Calculated properties

Crystal & Case & Theory & Remark & Result \\
\hline
amorphous indium gallium zinc oxide (In:Ga:Zn = 2:1:2 in atomic ratio) with interstitial hydrogen & mean value over the sites & HISS + transition-state theory with r2SCAN prefactors & a learned potential made the glass; not checked against measurements; leaves out hops that are too fast for the theory, which lowers the mean & base-10 logarithm of the transition-state-theory rate (per second) of the lowest-barrier proton migration step to another O, q = +1, 400 °C 6.9 \\
an O vacancy holding one H in amorphous In-Ti oxide (In:Ti = 5:1) & mean over sites & HSE06 (relaxed in HSE06) + transition-state theory with r2SCAN prefactors & a learned potential made the glass; not checked against measurements; in r2SCAN it would probably ionise first at some sites & log10 k_hop(100 °C) in s⁻¹, minimum-Ea H migration between metal cations, defect charge +1 -5.4; log10 k_hop(250 °C) in s⁻¹, minimum-Ea H migration between metal cations, defect charge +1 -0.1; log10 k_hop(400 °C) in s⁻¹, minimum-Ea H migration between metal cations, defect charge +1 2.9 \\
H-occupied O vacancy in amorphous In-Ga oxide with In:Ga = 1:5 & mean value over the sites & HISS + transition-state theory with r2SCAN prefactors & a learned potential made the glass; not checked against measurements & order of magnitude (log10) of the per-second rate of the lowest-barrier hop from H on metal to hydroxyl at 250 °C, charge +1 -0.9 \\
interstitial F in amorphous In-Ga-Zn oxide (In:Ga:Zn = 2:2:1) & mean over sites & HSE06 (relaxed in HSE06) + transition-state theory with r2SCAN prefactors & a learned potential made the glass; not checked against measurements; a lower hop is often missed; one hop doesn't show how mobile it is & log10 k_hop for F relocating by its lowest-barrier hop, k in s⁻¹, q = -1, 100 °C 1.1; log10 k_hop for F relocating by its lowest-barrier hop, k in s⁻¹, q = -1, 250 °C 4.4; log10 k_hop for F relocating by its lowest-barrier hop, k in s⁻¹, q = -1, 400 °C 6.2 \\
F on O's site in amorphous InGaZnO4 & mean over sites & DD-PBE0 + transition-state theory with r2SCAN prefactors & a learned potential made the glass; not checked against measurements; a lower hop is often missed; one hop doesn't show how mobile it is & log10 k_hop for F relocating by its lowest-barrier hop, k in s⁻¹, q = +1, 100 °C -11.2; log10 k_hop for F relocating by its lowest-barrier hop, k in s⁻¹, q = +1, 250 °C -4.1; log10 k_hop for F relocating by its lowest-barrier hop, k in s⁻¹, q = +1, 400 °C -0.2 \\
interstitial H in amorphous In-Ga-Sn-Zn oxide (In:Ga:Sn:Zn = 2:1:1:2) & mean value over the sites & r2SCAN + transition-state theory & a learned potential made the glass; not checked against measurements & base-10 logarithm of the transition-state-theory rate (per second) of the lowest-barrier proton migration step to another O, q = +1, 100 °C 4.7; base-10 logarithm of the transition-state-theory rate (per second) of the lowest-barrier proton migration step to another O, q = +1, 250 °C 7.1; base-10 logarithm of the transition-state-theory rate (per second) of the lowest-barrier proton migration step to another O, q = +1, 400 °C 8.5 \\
an interstitial N2 molecule in amorphous Ga-Zn oxide (Ga:Zn = 1:2) & mean over sites beside voids & HSE06 + transition-state theory with r2SCAN prefactors & a learned potential made the glass; not checked against measurements; a lower hop is often missed; one hop doesn't show how mobile it is & log₁₀(k/s⁻¹) of the lowest-barrier N2 migration hop at 100 °C, q = 0 -9.9; log₁₀(k/s⁻¹) of the lowest-barrier N2 migration hop at 250 °C, q = 0 -3.7; log₁₀(k/s⁻¹) of the lowest-barrier N2 migration hop at 400 °C, q = 0 -0.2 \\
interstitial F in amorphous In-Ga-Zn oxide (In:Ga:Zn = 1:3:6) & mean over sites & r2SCAN + transition-state theory & a learned potential made the glass; not checked against measurements; a lower hop is often missed; one hop doesn't show how mobile it is; leaves out hops that are too fast for the theory, which lowers the mean & log10 k_hop for F relocating by its lowest-barrier hop, k in s⁻¹, q = -1, 100 °C 1.7; log10 k_hop for F relocating by its lowest-barrier hop, k in s⁻¹, q = -1, 250 °C 5.0; log10 k_hop for F relocating by its lowest-barrier hop, k in s⁻¹, q = -1, 400 °C 6.8 \\
amorphous indium gallium zinc oxide (In:Ga:Zn = 4:1:1 in atomic ratio) with interstitial oxygen & mean value over the sites & DD-PBE0 + transition-state theory with r2SCAN prefactors & a learned potential made the glass; not checked against measurements; it may sooner change its charge at most sites; a lower hop is often missed & log10 ν for the lowest-barrier O–O bond handover to another pair of O, ν in s⁻¹, q = 0, at 100 °C -5.9; log10 ν for the lowest-barrier O–O bond handover to another pair of O, ν in s⁻¹, q = 0, at 250 °C -0.5; log10 ν for the lowest-barrier O–O bond handover to another pair of O, ν in s⁻¹, q = 0, at 400 °C 2.6 \\
H-occupied O vacancy in amorphous Sn-Zn oxide with Sn:Zn = 2:1 & mean value over the sites & HISS + transition-state theory with r2SCAN prefactors & a learned potential made the glass; not checked against measurements; in r2SCAN it would probably ionise first at some sites & order of magnitude (log10) of the per-second rate of the lowest-barrier hop from H on metal to hydroxyl at 100 °C, charge +1 -2.9; order of magnitude (log10) of the per-second rate of the lowest-barrier hop from H on metal to hydroxyl at 250 °C, charge +1 1.7; order of magnitude (log10) of the per-second rate of the lowest-barrier hop from H on metal to hydroxyl at 400 °C, charge +1 4.3 \\
interstitial F in amorphous In-Ga-Zn oxide (In:Ga:Zn = 5:1:3) & mean over sites & HSE06 + transition-state theory with r2SCAN prefactors & a learned potential made the glass; not checked against measurements; a lower hop is often missed; one hop doesn't show how mobile it is & log10 k_hop for F relocating by its lowest-barrier hop, k in s⁻¹, q = -1, 100 °C 0.2; log10 k_hop for F relocating by its lowest-barrier hop, k in s⁻¹, q = -1, 250 °C 3.9; log10 k_hop for F relocating by its lowest-barrier hop, k in s⁻¹, q = -1, 400 °C 5.9 \\
H-occupied O vacancy in amorphous In-Ga oxide with In:Ga = 2:1 & mean value over the sites & HISS + transition-state theory with r2SCAN prefactors & a learned potential made the glass; not checked against measurements; in r2SCAN it would probably ionise first at some sites & order of magnitude (log10) of the per-second rate of the lowest-barrier hop from H on metal to hydroxyl at 100 °C, charge +1 -4.9; order of magnitude (log10) of the per-second rate of the lowest-barrier hop from H on metal to hydroxyl at 250 °C, charge +1 0.2; order of magnitude (log10) of the per-second rate of the lowest-barrier hop from H on metal to hydroxyl at 400 °C, charge +1 3.2 \\
molecular H2 at an interstitial site in a-In-Ga-O (In:Ga atomic ratio 1:2) & averaged over sites lining the voids & HSE06 (relaxed in HSE06) + transition-state theory with r2SCAN prefactors & a learned potential made the glass; not checked against measurements & log₁₀(k/s⁻¹) of the lowest-barrier H2 migration hop at 100 °C, q = 0 -0.2; log₁₀(k/s⁻¹) of the lowest-barrier H2 migration hop at 250 °C, q = 0 3.3; log₁₀(k/s⁻¹) of the lowest-barrier H2 migration hop at 400 °C, q = 0 5.3 \\
H_O (one H on an O site) in amorphous In-Ga-Zn oxide with In:Ga:Zn = 3:2:1 & mean value over the sites & r2SCAN + transition-state theory & a learned potential made the glass; not checked against measurements; in r2SCAN it would probably ionise first at some sites & order of magnitude (log10) of the per-second rate of the lowest-barrier hop from H on metal to hydroxyl at 100 °C, charge +1 -1.4; order of magnitude (log10) of the per-second rate of the lowest-barrier hop from H on metal to hydroxyl at 250 °C, charge +1 2.7; order of magnitude (log10) of the per-second rate of the lowest-barrier hop from H on metal to hydroxyl at 400 °C, charge +1 5.1 \\
oxygen vacancy in amorphous In–Hf–Zn–O (In:Hf:Zn = 3:1:2) & mean value over the sites & HSE06 (relaxed in HSE06) + transition-state theory with r2SCAN prefactors & a learned potential made the glass; not checked against measurements & log₁₀ Γv (Γv in s⁻¹), minimum-barrier vacancy hop, charge +2, T = 100 °C 5.5 \\
oxygen vacancy in amorphous mixed Ga–Zn oxide, metal ratio Ga:Zn = 2:1 & mean value over the sites & HSE06 (relaxed in HSE06) + transition-state theory with r2SCAN prefactors & a learned potential made the glass; not checked against measurements; in r2SCAN it would probably ionise first at most sites; a larger cell would probably lower r2SCAN's barrier at some sites & log₁₀ Γv (Γv in s⁻¹), minimum-barrier vacancy hop, charge 0, T = 100 °C -11.1; log₁₀ Γv (Γv in s⁻¹), minimum-barrier vacancy hop, charge 0, T = 400 °C 0.0 \\
oxygen vacancy in amorphous In–Sn–Zn–O (In:Sn:Zn = 1:1:1) & mean value over the sites & DD-PBE0 + transition-state theory with r2SCAN prefactors & a learned potential made the glass; not checked against measurements; only 9 of 24 sites gave a value; in r2SCAN it would probably ionise first at most sites; a larger cell would probably lower r2SCAN's barrier at most sites & log₁₀ Γv (Γv in s⁻¹), minimum-barrier vacancy hop, charge 0, T = 100 °C -7.5; log₁₀ Γv (Γv in s⁻¹), minimum-barrier vacancy hop, charge 0, T = 250 °C -1.4; log₁₀ Γv (Γv in s⁻¹), minimum-barrier vacancy hop, charge 0, T = 400 °C 2.0 \\
hydrogen interstitial defect in a-In-Y-O, In/Y = 5/1 & mean value over the sites & DD-PBE0 + transition-state theory with r2SCAN prefactors & a learned potential made the glass; not checked against measurements; only 4 of 12 sites gave a value; a larger cell would probably lower r2SCAN's barrier at some sites & order of magnitude (log10) of the per-second rate of the lowest-barrier hop from H on metal to hydroxyl at 100 °C, charge -1 0.2; order of magnitude (log10) of the per-second rate of the lowest-barrier hop from H on metal to hydroxyl at 250 °C, charge -1 4.0; order of magnitude (log10) of the per-second rate of the lowest-barrier hop from H on metal to hydroxyl at 400 °C, charge -1 6.1 \\
amorphous indium gallium zinc oxide (In:Ga:Zn = 3:1:1 in atomic ratio) with interstitial fluorine & mean value over the sites & HISS + transition-state theory with r2SCAN prefactors & a learned potential made the glass; not checked against measurements; a lower hop is often missed; one hop doesn't show how mobile it is & log10 k_hop for F relocating by its lowest-barrier hop, k in s⁻¹, q = -1, 100 °C 0.1; log10 k_hop for F relocating by its lowest-barrier hop, k in s⁻¹, q = -1, 250 °C 3.8; log10 k_hop for F relocating by its lowest-barrier hop, k in s⁻¹, q = -1, 400 °C 5.8 \\
interstitial H in amorphous In-Ge oxide (In:Ge = 5:1) & mean over sites & HISS + transition-state theory with r2SCAN prefactors & a learned potential made the glass; not checked against measurements; leaves out hops that are too fast for the theory, which lowers the mean & base-10 logarithm of the transition-state-theory rate (per second) of the lowest-barrier proton migration step to another O, q = +1, 400 °C 7.9 \\
oxygen interstitial defect in a-In-Ga-O, In/Ga = 1/1 & mean value over the sites & HISS + transition-state theory with r2SCAN prefactors & a learned potential made the glass; not checked against measurements; it may sooner change its charge at some sites; a lower hop is often missed & decimal logarithm of the per-second rate at which the extra oxide ion moves on over the lowest barrier, charge -2, at 100 °C 0.2; decimal logarithm of the per-second rate at which the extra oxide ion moves on over the lowest barrier, charge -2, at 250 °C 4.0; decimal logarithm of the per-second rate at which the extra oxide ion moves on over the lowest barrier, charge -2, at 400 °C 6.1 \\
H_O (one H on an O site) in amorphous In-Ga-Sn oxide with In:Ga:Sn = 4:1:1 & mean value over the sites & DD-PBE0 + transition-state theory with r2SCAN prefactors & a learned potential made the glass; not checked against measurements; in r2SCAN it would probably ionise first at some sites & order of magnitude (log10) of the per-second rate of the lowest-barrier hop from H on metal to hydroxyl at 100 °C, charge +1 -0.1; order of magnitude (log10) of the per-second rate of the lowest-barrier hop from H on metal to hydroxyl at 250 °C, charge +1 3.6; order of magnitude (log10) of the per-second rate of the lowest-barrier hop from H on metal to hydroxyl at 400 °C, charge +1 5.8 \\